{"compound": "Si", "space_group": "Fd-3m", "system": "Ti on Si's site at the 90° Shockley partial, Burgers vector 1/6⟨112⟩, line along ⟨110⟩, glide plane (111), core structure: glide set, with the double-period reconstruction, one defect per 15.4 Å of line", "method": "HSE06 on r2SCAN geometries", "remark": "the same calculation in r2SCAN missed its lab check", "defect–dislocation interaction energy, attraction counted as positive, Fermi energy 0.09 eV above the valence band edge [eV]": 1.00, "defect–dislocation interaction energy, attraction counted as positive, Fermi energy 0.97 eV above the valence band edge [eV]": 1.22}
{"compound": "hexagonal silicon carbide", "space_group": "P6₃mc", "system": "O_C at the Si-core 30° Shockley partial in the basal plane, 4H polytype, Burgers vector 1/3⟨1-100⟩, line along ⟨11-20⟩, glide plane (0001), core structure: glide set, with its core atoms paired along the line, one defect per 12.3 Å of line", "method": "HSE06 on r2SCAN geometries", "remark": "the same calculation in r2SCAN missed its lab check in Si", "defect–dislocation interaction energy, attraction counted as positive, Fermi energy 0.72 eV above the valence band edge [eV]": 0.47, "defect–dislocation interaction energy, attraction counted as positive, Fermi energy 2.96 eV above the valence band edge [eV]": 1.72}